Simulation summary

crystal & space group & case & functional & remark & result \\
\hline
Ti2Bi & I4/mmm & (100) surface, 10.2 Å film & LDA & doubtful: it includes the strain energy of another functional's geometry & surface energy σ 1.54 J m-2 \\
(001) λ-manganese(IV) oxide surface & - & thickness t = 8.0 Å & r²SCAN+rVV10 & not the ground state & surface energy σ 1.43 J m-2 \\
TiCo7 & Fm-3m & neutral Ti vacancy, 32-atom cell & GAM & doubtful & electronic density of states near the Fermi level (within about 0.4 eV) 1.159 states/eV per atom; spin polarization near the Fermi level -75.72 %; net μ$_{spin}$ per cell 43.18 Bohr magnetons; maximum local spin moment 1.973 Bohr magnetons \\
(110) L21 TiPd$_{2}$Sn surface & - & thickness t = 4.5 Å & GGA-PBEsol & - & surface energy σ 1.39 J m-2 \\
(100) Mg$_{2}$AuGaSe$_{4}$ surface & I$\bar{4}$2m & thickness t = 11.9 Å & r²SCAN & - & calculated lowest direct band-gap energy E$_{dir}$ 1.807 eV \\
Fe$_{2}$RhPd & P4/mmm & - & r²SCAN & - & lattice parameter along the a axis 2.799 Å; c lattice constant 6.889 Å \\
(010) ZrNbNiP surface & P2$_{1}$/m & thickness t = 8.9 Å & HISS & - & calculated energy band gap 0.00 eV \\
(10$\bar{1}$0) Zr$_{6}$CO$_{2}$ surface & P$\bar{3}$1m & thickness t = 4.9 Å & HSE & - & electronic density of states near the Fermi level (within about 0.2 eV) 0.668 states/eV per atom \\
Cd$_{3}$ZnS$_{4}$ & P3m1 & substitutional tellurium on the sulfur site (Te$_{S}$) (site 5 of 8), 1 out of 24 & GGA-PBEsol & - & calculated widest band gap in the vicinity of the Fermi level 1.127 eV; calculated energy separation between the highest filled and lowest empty states 1.127 eV \\
(100) MgIrP surface & Pnma & thickness t = 6.4 Å & GGA-PBEsol & - & electron work function 4.34 eV \\
Zr$_{4}$Ti$_{4}$CuAg$_{3}$ & I4mm & - & PET-OMat-S (machine-learned potential) & - & volume 18.9 Å³ per atom \\
RuCo$_{2}$CuAl$_{4}$ & P4/mmm & substitutional gallium on the cobalt site (Ga$_{Co}$) (site 1 of 2), 1 out of 8 & GGA-PBEsol & - & substitutional energy 1.64 eV \\
Cd2HgTe3 & P-4m2 & neutral Te-on-Hg antisite, 24-atom cell, from the pure elements & r²SCAN+rVV10 & doubtful: it includes the strain energy of another functional's geometry & E$_{f}$ 1.48 eV \\
Sn$_{2}$O$_{3}$ (ditin trioxide) & C2/m & ultrathin sheet, 1-layer slab & LDA & - & calculated lowest direct band-gap energy E$_{dir}$ 1.962 eV \\
Al$_{2}$Te$_{2}$ClBr & Cm & neutral chlorine-site vacancy (V$_{Cl}$), 36-atom supercell & LDA & - & net μ$_{spin}$ per cell 1 Bohr magnetons; maximum local spin moment 0.168 Bohr magnetons \\
NaHF2 & Pnnm & Mg substituting for Na, 1 in 8 & r²SCAN & - & lattice parameter along the a axis 4.660 Å; length of lattice vector b 5.504 Å; c lattice constant 3.413 Å; average bond length at the dopant site (6 nearest neighbors) 2.022 Å; volume change per atom 2.026 % \\